Q: What does r²SCAN+U+rVV10 give for Mn2CrI6 [P21/c]?
A: The mean atomic volume is 34 Å³/atom.

Task: estimate the r2SCAN meta-GGA result for orthorhombic NaLaTiO4 [Ama2, no. 40].
Answer: total magnetic moment per atom 0.0 μB per atom